Simulation summary

1. pyrochlore Mn2In2O7: PBEsol+DMFT at 600 K with no U on the anions photon energy at which an insulator's DMFT absorption coefficient reaches 5 μm⁻¹ 2.0 eV, DMFT-calculated linear absorption coefficient for 633 nm light 3.6 per μm, DMFT-calculated reflectivity R at λ = 633 nm 29 %, PM-state gap in the DMFT optical-response calculation 1.2 eV, DMFT-calculated solar absorptivity at a film thickness of 200 nm 40.9 %